Computed values

r²SCAN gives Zn2AuInO4 in No. 166 a weight loss as zinc in the first decomposition step of 12.9 %.